Calculated properties

## bare TiN(100), reaction MoCp2H2 → MoH2(C5H5)* + C5H5* (MoCp2H2 = bis(cyclopentadienyl)dihydridomolybdenum), 1.16 nm² cell
RPBE//r²SCAN+rVV10 results
remark: r2SCAN+rVV10 missed its lab check on barriers; a higher saddle may lie on the way; crowded by its periodic images
apparent activation energy relative to the separated reactants: 0.39 eV

## Ca5Pd2 (space group C2/c, monoclinic), r2SCAN-optimized geometry with lattice parameters b < c < a
HSE results
resistivity times electron mean free path (same λ for all states, from the directional mean of the conductivity): 24.5 ×10⁻¹⁶ Ω m²